Computed values

Within r2SCAN+D4, La$_{2}$GeI$_{2}$ [No. 166] is found to have a vacuum level difference across the freestanding monolayer of 0.00 eV.
Within r2SCAN+D4, MoSeS (molybdenum sulfide selenide) [No. 164] is found to have a vacuum level difference across the freestanding monolayer of 0.75 eV.
Within r2SCAN+D4, LaOI (lanthanum oxyiodide) [No. 129] is found to have a vacuum level difference across the freestanding monolayer of 0.00 eV.